According to PBEsol ΔSCF on r2SCAN+rVV10 geometries, a surface O atom (bonded to Si, and to B of the adsorbate; 0.3 Å below the adsorbate-free surface's top heavy atom) beside the adsorbed product of the step O-H* + B2H6 → O-B2H5* + H2 on α-cristobalite SiO2(101) with 4.9 single silanols per nm² (coverage 0.61 per nm²) (remark: its lab check passed, but had no case like this; the product may have lower forms) has an O 1s BE (vs. E_vac of the adsorbate-free surface, one-point calibration to experiment) of 538.15 eV and an O 1s CLS relative to the substrate component of 0.21 eV.

At the r2SCAN ΔSCF on r2SCAN+rVV10 geometries level, a surface O atom (bonded to H and Al, and to Si of the adsorbate; 0.2 Å below the adsorbate-free surface's top heavy atom) beside intact adsorbed SiH2Cl2 on amorphous Al2O3 with 7.2 OH per nm² (coverage 0.90 per nm²) (remark: its lab check passed, but had no case like this; one small patch, and a learned potential made the glass; the surface is metastable, as it has a lower form; a bond of the surface opens) shows an O 1s BE (vs. E_vac of the adsorbate-free surface, one-point calibration to experiment) of 538.39 eV, an O 1s CLS relative to the substrate component of 2.36 eV, an O 1s initial-state shift vs. the substrate line of 1.58 eV and a final-state term of ΔEB(O 1s) relative to the substrate peak of 0.78 eV.